Calculated properties

Formula; Symmetry; Method; Theoretical lowest direct band-gap energy E_dir [eV]
ZrI4; No. 215; GW (G0W0@PBE); 4.450